DFT results

compound; system; theory; remark; desorption energy of the gas-phase product [eV]
(101) α-cristobalite SiO2 bearing 4.9 CH3 groups bonded to Si per nm²; etch step (*O)3Si(CH3) + HF(g) + NH3(g) → (*O)2SiF(CH3) + *OH + NH3(g) (HF breaking the Si-O back bond, with NH3 as the proton's relay), 1.63 nm² surface cell; r2SCAN+rVV10; "not checked against measurements; a better way to the gas may need less"; 0.26